Computed values

Compound & Symmetry & Method & Net moment [μB/atom] \\
\hline
CaAlB3O7 & P3m1 & r²SCAN & 0.00 \\
orthorhombic CuMn$_2$Te$_3$ & Imm2 & r²SCAN & 1.50 \\
cubic BaLaAlSiO$_6$ & F$\bar{4}$3m & r²SCAN & 0.00 \\
LiGaSiSe4 & I-4 & r2SCAN+rVV10 & 0.00 \\
orthorhombic GeSi$_4$ & Pnma & HSE06+D3 & 0.00 \\
tetragonal Cd$_2$AsI & I$\bar{4}$2d & PBEsol & 0.00 \\
Bi2O3 & Pbcn & HSE06 & 0.00 \\
monoclinic CaB$_2$C$_{14}$ & Pm & r²SCAN & 0.00 \\